Calculated properties

SrLa$_2$Te$_2$F$_4$ in I4/mmm, #139
functional: HSE06
computed smallest direct gap: 1.365 eV

Zr$_2$CuAl in P4/mmm, #123
functional: SOGGA
elastic Debye temperature: 373.8 K